DFT results

Sc segregated at the Σ7 (21-30)[0001] symmetric tilt grain boundary in hcp Ru, one segregated atom for every 0.61 nm² of boundary by PBEsol (remark: the same calculation in r2SCAN missed its lab check) -> lowest segregation energy, referenced to a substitutional site in bulk Ru (negative values favour segregation) -2.11 eV